First-principles data

[PBEsol+DMFT] BaCaNi2Si2 (space group P4mm): theoretical band gap = 0.00 eV
[HSE06+D3(BJ)] trigonal Ta2Sn2S7Se (space group P3m1, No. 156), +0.75% [11-20] uniaxial strain: theoretical band gap = 0.00 eV
[GW (G0W0@HSE06)] rhombohedral Sc3SbSe2Te4 (space group R3m, No. 160): theoretical band gap = 1.06 eV
[HSE06] tetragonal Cs2Li2SeTe (space group P4mm, No. 99): theoretical band gap = 3.13 eV
[HISS+SOC] rhombohedral K3Sc2AlSb3H3 (space group R3, No. 146), at the lattice parameters of Rb3Sc2AlSb3H3: theoretical band gap = 2.36 eV
[HSE06+D3] tetragonal BiGaO2S (space group P4mm, No. 99): theoretical band gap = 2.42 eV
[HSE06] orthorhombic RhAu (space group Fddd, No. 70): theoretical band gap = 0.00 eV
[r²SCANh] BeZn3Te4 (space group P3m1): theoretical band gap = 2.66 eV